Computed values

Task: estimate the ωB97M-V/SMD//B3LYP-D4 with no outer waters result for aqueous [NbOF(OH)3(H2O)]⁻ (distorted octahedral, singlet).
Answer: energy of the highest occupied molecular orbital -10.342 eV, LUMO energy (may be a diffuse state) 0.746 eV, continuum solvation energy -347.2 kJ mol⁻¹ and electric dipole moment with respect to the center of mass 11.31 D

Task: estimate the r2SCAN result for 4H-SiC (P63mc) with Al on 2.08% of the Si sites (1.0×10²¹ cm⁻³) (periodic array of neutral dopants, site beside 4 C (hexagonal), at the undoped r2SCAN lattice, site symmetry 3m, no spin-orbit coupling) (remark: not checked against measurements; another form is close in energy, and other methods may prefer it).
Answer: distance of the Fermi level below the top of the valence band when as many holes are added to the undoped host's rigid bands 0.163 eV and electronic density of states at E<sub>F</sub> from the undoped band structure, held rigid with the same number of valence band holes 9.3e+21 per eV per cm³

Task: estimate the PBEsol on HSE06 geometries result for an iron dopant on an aluminum site (Fe<sub>Al</sub>) in α-aluminum oxide (charge +1, spin 1, about C1 symmetry, nucleus: O with 3 Al at 1.88 to 2.02 Å and 1 Fe at 1.90 Å, 1.9 Å from the atom with the most spin).
Answer: isotropic part of the ¹⁷O hyperfine tensor -1.34 MHz, anisotropic part b of the ¹⁷O hyperfine interaction (A∥ = a<sub>iso</sub> + 2b) 2.81 MHz, oxygen-17 quadrupole coupling constant (QCC) -3.87 MHz and net spin within the atom's Voronoi cell 0.013 electrons

Q: What does PBEsol give for pseudomorphic Al on Ir(111) (remark: the same calculation in r2SCAN+rVV10 missed its lab check on wetting)?
A: The formation energy per atom of monolayer 1 relative to the unstrained bulk metal (negative = wetting) is -0.99 eV, the incremental formation energy per atom of layer 2 vs. unstrained bulk metal is -0.19 eV, the incremental formation energy per atom of layer 3 vs. unstrained bulk metal is 0.12 eV, the Δγ for the first monolayer, bulk-metal reference is -2.50 J m⁻², the energy released per atom on forming the first monolayer from free gas-phase atoms (positive if exothermic) is 4.80 eV and the overlayer-to-subsurface energy difference per atom, E<sub>sub</sub> − E<sub>surf</sub>, for the first ML capped by one substrate layer is -0.64 eV.

Q: What does transition-state theory with Eckart tunneling on r²SCAN-D4//ωB97X-D3(BJ) give for the gas-phase reaction Si(OCH3)3(CH2CH2CH3) + HOSiH2OSiH2OH → Si(OCH3)2(CH2CH2CH3)(OSiH2OSiH2OH) + CH3OH (path: proton relay through the neighboring OH; second reactant: a molecular model of a pair of neighbouring silanols; surface modeled: silica) (remark: not checked against measurements; the direct proton transfer may be lower)?
A: The log10 of the bimolecular rate constant in cm³/(molecule·s) at 100 °C (high-pressure limit) is -27.2, the log10 of the bimolecular rate constant in cm³/(molecule·s) at 200 °C (high-pressure limit) is -25.5, the log10 of the bimolecular rate constant in cm³/(molecule·s) at 300 °C (high-pressure limit) is -24.3 and the log10 of the bimolecular rate constant in cm³/(molecule·s) at 400 °C (high-pressure limit) is -23.4.

Q: What does r²SCAN+rVV10 give for a gain peak (mostly the Si-H stretch of SiH bonded to three Si) in the infrared difference spectrum (after less before, reacting groups only, field normal to the surface, 20 cm-1 line width) of the step Cl* + H* → HCl(g) (at two bonded surface atoms (Ge-Cl and Ge-H)) on Si(110) surface with all other sites capped by H (1.3 nm² cell) (remark: not checked against measurements; this method's intensities are noisy on Si and Ge, and weak ones by twofold or more; the product may have lower forms)?
A: The IR intensity gain per cell, expressed as a single line of equal peak height is 26 km/mol.

Task: estimate the transition-state theory on optB88-vdW//r²SCAN+rVV10 result for the reaction Hf(NMe2)4 → Hf(NMe2)3* + NMe2* (Hf(NMe2)4 = tetrakis(dimethylamido)hafnium) at a full inhibitor layer of acetic acid (bound by AcOH → C2H3O* + O* + ½ H2; 3.9 per nm²) on bare Mo(110) (1.54 nm² cell, gas at 10 Pa) (remark: not checked against measurements; an unconfirmed saddle; the product can fall back, so it assumes a further step that takes 1 s; with estimated vibrations).
Answer: lg(r<sub>net</sub> / s⁻¹) per site, competing pathways excluded, T = 150 °C -2.6, lg(r<sub>net</sub> / s⁻¹) per site, competing pathways excluded, T = 250 °C -3.4 and lg(r<sub>net</sub> / s⁻¹) per site, competing pathways excluded, T = 350 °C -5.5

Task: estimate the PBEsol on HSE06 geometries result for the model's 6 O atoms bonded to one Hf and one Si in the amorphous HfO2 in a stack of (110) silicon with HfO<sub>2</sub> over an interlayer of SiO<sub>2</sub> (remark: atoms' shifts narrowly missed their lab check; one small model of the interface; includes this model's interface dipole).
Answer: mean initial-state O 1s binding energy relative to its average within the amorphous SiO<sub>2</sub> film on the top face of the channel -0.51 eV, minimum initial-state O 1s core-level shift relative to the mean binding energy inside the amorphous SiO<sub>2</sub> on the top surface of the channel -0.90 eV and maximum initial-state O 1s core-level shift relative to the mean line inside the amorphous SiO<sub>2</sub> on the upper face of the channel -0.06 eV

Q: What does HSE06 give for carbon in an interstitial position (C<sub>i</sub>) in monoclinic gallium(III) oxide (net spin 0 μB at charge +2 and 1 μB at charge +1) (remark: one charge is never the lowest (negative U); such values missed their lab check)?
A: The Franck–Condon shift d<sub>FC</sub> in charge state +2, from the geometry of charge state +1 is 1.49 eV, the dimensionless Huang–Rhys coupling constant S for the defect relaxing in charge state +2 from its charge +1 geometry is 33, the ħΩ (charge +2, +2/+1 configuration coordinate) is 41 meV and the ħΩ (charge +1, +2/+1 configuration coordinate) is 42 meV.

Task: estimate the PW6B95-D3(BJ)//ωB97X-D3(BJ) result for the gas-phase reaction MoCl5 + SiF(OSiH3)3 → MoCl4F + SiCl(OSiH3)3 (second reactant: a molecular model of a fluoride; surface modeled: silica) (remark: not checked against measurements).
Answer: 298 K activation enthalpy for the doublet channel measured from the separated-reactant asymptote 73.7 kJ mol⁻¹

Task: estimate the r²SCAN + Landauer transport result for the Σ11 (113)[1-10] symmetric tilt grain boundary in rock-salt TiC (remark: this method missed its lab check on pure metals' clean boundaries).
Answer: specific resistance (resistance × area) 19.3 fΩ m², average probability of electron reflection 86.2 % and ballistic Landauer conductance per unit area 0.04463 ×10¹⁵ S/m²

Task: estimate the harmonic transition-state theory on r²SCAN+rVV10//rev-vdW-DF2 result for the reaction NH<sub>3</sub>* + F* → NH<sub>2</sub>* + HF* on Ni-terminated δ-Ni<sub>2</sub>Si(100) (axes b < a < c) (remark: the same calculation in rev-vdW-DF2 missed its lab check on barriers).
Answer: log10 of the forward rate coefficient in s⁻¹ per surface site at 200 °C, for unit coverages of the reactants 1.6, log10 of the forward rate coefficient in s⁻¹ per surface site at 300 °C, for unit coverages of the reactants 3.5, log10 of the forward rate coefficient in s⁻¹ per surface site at 400 °C, for unit coverages of the reactants 4.9 and log10 of the backward rate constant in site⁻¹ s⁻¹ at 300 °C and unit coverages 11.6